Simulation summary

| crystal | symmetry | system | functional | remark | result |
|---|---|---|---|---|---|
| near-interfacial V_Si center in a HfO$_{2}$-on-Si(001) stack | - | 8.5 Å into the Si from interface 2, the lower (001) face of Si against HfO2, at a site bonded to 4 Si | HISS | one site in one model; a nearby site is lower; a lower state of another sort isn't counted; the same calculation in HSE06 missed its lab check | disproportionation energy U_eff for 2 D^q → D^(q+1) + D^(q−1), q = +1 0.53 eV; disproportionation energy U_eff for 2 D^q → D^(q+1) + D^(q−1), q = 0 0.50 eV; disproportionation energy U_eff for 2 D^q → D^(q+1) + D^(q−1), q = -1 0.54 eV |
| fcc platinum | - | complex of substitutional gold and a platinum vacancy, at the lowest point of the migration energy curve | PBEsol | a rival form or path lies close; this method missed its lab check | lowest eigenvalue of the elastic dipole tensor (positive for lattice expansion) -9.0 eV; intermediate eigenvalue of the elastic dipole tensor (positive for lattice expansion) -8.4 eV; largest eigenvalue of the defect force-dipole tensor (positive when the defect expands the lattice) -8.2 eV |
| m-zirconia | - | complex of nitrogen replacing oxygen and yttrium replacing zirconium, charge +1, spin 1/2, on the O site with 3 Zr at a mean 2.09 Å, about C1 symmetry, nucleus: Zr with 6 O at 2.07 to 2.28 Å and 1 N at 2.28 Å, 2.28 Å from the atom with the most spin | HSE06 | the isotropic part is numerically unsure by about 3 MHz; the isotropic part lacks core polarization | ⁹¹Zr principal hyperfine coupling constant of smallest magnitude 9.09 MHz; ⁹¹Zr principal hyperfine coupling constant of intermediate magnitude 9.49 MHz; zirconium-91 principal hyperfine coupling (largest in magnitude) 11.3 MHz |
| amorphous In-Ga-Zn oxide (In:Ga:Zn = 1:1:2) | - | Zn atom (neighbours O at 1.87, 1.87 and 1.92 Å; nearest metal Zn at 2.83 Å; 2.45 Å from the defect) at an O vacancy (charge +2; the missing O was bonded to 2 In, 1 Ga and 1 Zn; nearest metals In at 2.3 Å, Zn at 2.5 Å, Ga at 2.8 Å, In at 2.8 Å and Ga at 3.0 Å) | r2SCAN ΔSCF | not checked against measurements; a learned potential made the glass; without the cell's charged background, about 0.2 eV higher per unit of positive charge | Zn 2p core-level shift (CLS) from the mean Zn binding energy in the pristine film 1.00 eV |
| platinum dialuminide (PtAl$_{2}$) | Fm-3m | gold replacing aluminum | r2SCAN | not checked against measurements | dissolution energy of Au with elemental bulk Au and Al as reference states 1.45 eV |
| prereaction complex for the ligand exchange RuF₅(g) + Al(C₂H₅)₃(g) → Ru(C₂H₅)F₄(g) + Al(C₂H₅)₂F(g) | - | quartet spin state | PBE0-D3(BJ)//ωB97X-D3(BJ) | not checked against measurements | enthalpy relative to the separated reactants at 298 K -247.0 kJ/mol |
| α-cristobalite SiO$_{2}$(101) surface with 4.9 single silanol groups/nm² | - | reaction In-O-H* + GaMe3 → In-O-GaMe2* + CH4 (next cycle's ligand exchange; following O-H* + InMe3 → O-InMe2* + CH4 and then O-InMe2* + H2O → O-InMe(OH)* + CH4 and then O-InMe(OH)* + H2O → O-In(OH)2* + CH4; the grafted In is bonded to one O and one OH of the surface), simulation cell of area 1.63 nm² | rev-vdW-DF2//r2SCAN+rVV10 | r2SCAN+rVV10 missed its lab check on barriers; a barrierless path may exist; a higher saddle may lie on the way; the saddle covers only a later part of the step; the starting surface has a lower form | E$_{act}$, referenced to the start of the path 1.64 eV; saddle-point energy relative to the reactant asymptote -0.23 eV |
| zincblende Si$_{0.5}$Ge$_{0.5}$ | - | nickel replacing silicon, ordered alloy, ground-state structure in each charge state | DD-r2SCAN | the same atoms are lower as another defect; the spin is unsure; not checked against measurements | (0/-) level relative to the valence band maximum 0.47 eV; pressure coefficient of the (0/-1) transition level relative to the valence band maximum -3 meV/GPa; pressure coefficient of the energy separation from the (0/-1) level up to the CBM -13 meV/GPa |
| rutile SnO2 | P42/mnm | Al on Sn's site next to Zn on Sn's site, in its lowest form at each charge | HSE06 | the pair may not be bound; not checked against measurements | lowest principal elastic dipole moment at charge -3 and E$_{F}$ = E$_{v}$ (positive sign: defect expands the lattice) -9.3 eV; median eigenvalue of P$_{ij}$ for q = -3 and E$_{F}$ = E$_{v}$ (positive = lattice expansion) -4.7 eV; largest eigenvalue of the defect force-dipole tensor at charge -3, with the Fermi level at the valence band edge (positive when the defect expands the lattice) -2.0 eV |
| BN | F-43m | interstitial B, net spin 0 μB at charge +1 and 1 μB at charge 0, in a metastable form at charge +1 | DD-r2SCAN + one-dimensional multiphonon theory with HSE06 coupling | the carrier changes its orbital on the way; one vibration describes it poorly; from an extrapolated curve; such values missed their lab check badly, and real capture can be far faster | direct multiphonon hole capture cross-section at 300 K, charge state 0 2.5e-20 cm² |
| 4H-silicon carbide | - | zinc interstitial defect, 4H polytype, neutral charge state, defect concentration 1 × 10²⁰ cm⁻³ | r2SCAN + T-matrix and Boltzmann transport | this method missed its lab check | phonon thermal conductivity normal to the c-axis at 300 K 160 W m-1 K-1; lattice contribution to the thermal conductivity in the c direction at 300 K 140 W m-1 K-1 |
| amorphous In-Ga oxide (In:Ga = 3:1) | - | O atom (bonded to 4 In at 2.07 to 2.36 Å), defect-free, quenched sample 8 | r2SCAN with semicore states | such values missed their lab check; a learned potential made the glass | oxygen-17 quadrupolar coupling C_Q -1.54 MHz |
| reaction Ir(MeCp)(chd)* → Ir(chd)* + (MeCp)* on Ir(111) precovered with 5.6 NH per nm² | - | 1.61 nm² cell, chd: 1,3-cyclohexadiene | rev-vdW-DF2 | the layer has a lower arrangement that the search missed; the search may have missed a lower arrangement of the layer; DFT didn't follow the whole path | Ir-C bond length in the transition state (breaking bond) 2.22 Å; ν‡ (magnitude of the imaginary frequency, fixed slab) 56 cm⁻¹; net charge on the adsorbate at the saddle point (Bader partitioning) -0.09 e; zero-point energy contribution to the forward activation barrier -0.09 eV |
| monoclinic hafnium oxide | P2$_{1}$/c | complex of strontium replacing hafnium and a lithium interstitial defect, total magnetic moment 1 μB for q = +2 and 0 μB for q = +1 | DD-r2SCAN | such values missed their lab check | photon energy of vertical emission on electron capture at charge +2, if radiative 4.35 eV |
| tungsten carbide (WC) | P-6m2 | WC prototype, tensile loading in the [0001] direction at fixed hydrostatic pressure P = 4 GPa, other stresses relaxed, stress and strain referenced to equilibrium at P | r2SCAN | past the first instability in r2SCAN | ΔH at tensile strain ε = 15% 520.8 meV per atom; ΔH at tensile strain ε = 17.5% 675.0 meV per atom; ΔH at tensile strain ε = 20% 838.7 meV per atom; ΔH at tensile strain ε = 22.5% 1007.7 meV per atom; ΔH at tensile strain ε = 25% 1179.0 meV per atom; ΔH at tensile strain ε = 27.5% 1350.3 meV per atom |
| wurtzite gallium nitride | P6$_{3}$mc | complex of iron replacing gallium and zinc replacing gallium, charge -1, spin 5/2, about Cs symmetry, nucleus: Ga with 4 N at 1.94 to 1.95 Å, 3.19 Å from the atom with the most spin, mean of 2 alike, the higher in isotropic coupling's size of 2 such | HSE06 | the isotropic part lacks core polarization | gallium-69 contact hyperfine constant 6.46 MHz; axial hyperfine coupling constant b of ⁶⁹Ga (with A∥ = a + 2b) 0.90 MHz |
| SiH2I adsorbed on Si-terminated NiSi2(111) precovered with 6.1 I per nm² | - | 1.15 nm² cell | optB88-vdW//rev-vdW-DF2 | the same calculation in rev-vdW-DF2 missed its lab check on clean surfaces | formation energy taking SiH$_{4}$(g), HI(g) and H$_{2}$(g) as reference states -1.00 eV; adsorption energy difference from the bare surface (positive if weaker) 0.63 eV |
| α-AlF$_{3}$(01-12) with one extra AlF$_{3}$ formula unit | - | ligand transfer F* + Zn(acac)2 → acac* + ZnF(acac), which hands acac to the added Al atom (originally bonded to 5 F), cell area 1.92 nm² | HSE06-D3(BJ)//r2SCAN+rVV10 | not checked against measurements | energy of the deepest minimum found relative to the separated reactants -2.61 eV |
| clean Cu(100) surface | - | surface Cu atom (bonded to 8 Cu, and to P of the adsorbate; 0.1 Å above the adsorbate-free surface's top heavy atom) beside intact adsorbed PH3, adsorbed at a surface density of 0.99 × 10¹⁴ per cm² | PBEsol ΔSCF on r2SCAN+rVV10 geometries | its lab check passed, but had no case like this | BE(Cu 2p3/2) relative to the Fermi edge with single-line experimental calibration 933.03 eV; E$_{B}$(Cu 2p3/2) − E$_{B}$(substrate Cu 2p3/2) 0.22 eV |
| ordered Hf$_{0.5}$Zr$_{0.5}$O$_{2}$ | Pc | complex of carbon replacing oxygen and tantalum replacing hafnium, polar orthorhombic phase, Hf and Zr in alternate (001) planes, charge 0, spin 1/2, on the O site with 2 Hf and 1 Zr at a mean 2.11 Å, about C1 symmetry, nucleus: Ta with 1 C at 1.97 Å and 6 O at 2.04 to 2.26 Å, part of the defect, 1.97 Å from the atom with the most spin | HSE06 | transition-metal guests' couplings missed their lab check; this charge is never the stable one; the orbital term is left out, and may be large; the isotropic part lacks core polarization; in a test radical the isotropic part was over 25% off the all-electron value | axial component b of the ¹⁸¹Ta hyperfine tensor (A∥ = A$_{iso}$ + 2b) -11.0 MHz |
| Ti$_{2}$AlN | P6$_{3}$/mmc | vacancy-mediated calcium diffusion, occupying the Al lattice site, associated with a missing Al atom | r2SCAN | - | Q$_{Bader}$(Ca), lowest-energy state 1.03 e; magnetic moment of the calcium atom in the minimum-energy configuration 0 Bohr magnetons; defect-induced volume change upon relaxation, lowest-energy state 10.7 Å^3; closest Ca-Ti contact in the lowest-energy structure 2.65 Å; closest Ca-Al contact in the lowest-energy structure 2.90 Å |
| InSb (F-43m) with Pb replacing 3.12% of the In atoms (4.5×10²⁰ cm⁻³) | - | ordered doping with neutral centers, lattice parameters constrained to undoped r2SCAN+rVV10 values, excluding spin-orbit coupling | LAK on r2SCAN geometries | not checked against measurements; its carriers are neither clearly free nor bound | magnetic moment per impurity atom 0.87 Bohr magnetons; local magnetic moment of Pb 0.07 Bohr magnetons; local magnetic moment on the neighbors of Pb 0.46 Bohr magnetons |
| atom of tantalum replacing aluminum at the coincidence interface joining the (110) face of NiAl to the (0001) face of ruthenium | - | A = 0.93 nm² per solute, coincidence lattice of 8:15 surface meshes, azimuthal rotation 30°, Ru strained by -0.2% and -2.2% | r2SCAN | not checked against measurements; an idealized interface, with no sites tried inside the Ru; the conductor would break within itself first | free-surface segregation energy from a substitutional site in bulk NiAl (negative if bound), solute on the NiAl fracture surface -0.27 eV |
| a-In–Ga–Zn–O with cation ratio In:Ga:Zn = 1:3:6 | - | Zn atom (neighbours O at 1.90, 1.96, 2.03 and 2.06 Å; nearest metal Ga at 2.75 Å; 2.36 Å from the defect) at interstitial H (charge +1; as a hydroxyl; nearest metals Zn at 2.4 Å, Zn at 2.4 Å, Zn at 2.6 Å, Ga at 2.8 Å and Zn at 2.8 Å) | LAK ΔSCF on r2SCAN geometries | not checked against measurements; a learned potential made the glass; includes a lasting rearrangement of the glass; without the cell's charged background, about 0.2 eV higher per unit of positive charge | Zn 2p core-level shift (CLS) from the mean Zn binding energy in the pristine film 0.29 eV |